Calculated properties

cubic BiSi$_{31}$ in I$\bar{4}$3m, no. 217
functional: r2SCAN
modulus of rigidity (G): 52 GPa
E: 131 GPa

Cu in Fm-3m
functional: r2SCAN
modulus of rigidity (G): 58 GPa
E: 155 GPa
measured: shear modulus 45.5 GPa (polycrystal, 293 K), Young's modulus 130 GPa (fcc)

cubic Cu$_2$HfZn in Fm$\bar{3}$m, no. 225
functional: r2SCAN+rVV10
modulus of rigidity (G): 53 GPa
E: 143 GPa

cubic SZn
functional: r2SCAN
modulus of rigidity (G): 36 GPa
E: 93 GPa
measured: shear modulus 32.3 GPa (sphalerite, isotropic polycrystal average), Young's modulus 74.5 GPa (zinc blende)